DFT results

crystal & symmetry & functional & remark & density of states within about 0.2 eV of the Fermi level [states/eV per atom] \\
\hline
CrCoNi$_{2}$B$_{4}$ & Pm, No. 6 & DFT (PBE) & - & 0.515 \\
BaLaZr$_{2}$O$_{6}$ & Fm$\bar{3}$m, No. 225 & DFT-LDA & doubtful & 0.385 \\